Computed values

Al-site-doped AlAs (F-43m) with 3.4×10²⁰ C atoms per cm³ (1.56% of that sublattice) (neutral dopants on a regular lattice, r2SCAN cell of the dopant-free crystal, SOC off) was studied in LAK on r²SCAN geometries (remark: not checked against measurements), where its C contribution to the conduction band minimum equals 3.6 % and its spin splitting at the bottom of the conduction band (E_minority − E_majority) equals 0.026 eV.

Al-site-doped AlP (F-43m) with 7.6×10²⁰ C atoms per cm³ (3.12% of that sublattice) (neutral dopants on a regular lattice, r2SCAN cell of the dopant-free crystal, SOC off) was studied in LAK on r²SCAN geometries (remark: not checked against measurements), where its C contribution to the conduction band minimum equals 3.5 % and its spin splitting at the bottom of the conduction band (E_minority − E_majority) equals 0.040 eV.

hexagonal AlN (P63mc) with C substituting for 6.25% of the Al atoms (3.0×10²¹ cm⁻³) (neutral-dopant supercell, cell held at the pristine r2SCAN lattice, mirror-only site symmetry, spin-orbit coupling omitted) was studied in LAK on r²SCAN geometries (remark: not checked against measurements), where its C contribution to the conduction band minimum equals 6.6 % and its spin splitting at the bottom of the conduction band (E_minority − E_majority) equals 0.167 eV.